DFT-r2SCAN run on carbon (C) in Fd-3m, No. 227, Zn interstitial defect, charge -1, 1 unpaired electron finished: shortest Zn–C interatomic distance = 1.76 angstrom, Zn–C stretching force constant for the nearest C atom = 27.3 eV/Å², 2nd shortest Zn-C interatomic distance around Zn = 1.76 angstrom, radial Zn–C force constant kr (2nd closest neighbouring C atom) = 22.5 eV/Å², 3rd shortest Zn–C interatomic distance = 1.79 angstrom, spring constant for stretching between zinc and the 3rd closest carbon atom = 23.6 eV/Å²
DFT-PBEsol run on 4H-silicon carbide in P6₃mc, No. 186, Zn interstitial defect, 4H polytype, charge +2 finished: shortest Zn–C distance around Zn (×4) = 1.95 angstrom, Zn–C stretching force constant for the 4 nearest C neighbors = 10.8 eV/Å², shortest Zn–Si distance around Zn (×6) = 2.34 angstrom, Zn–Si stretching force constant for the 6 nearest Si neighbors = 7.6 eV/Å²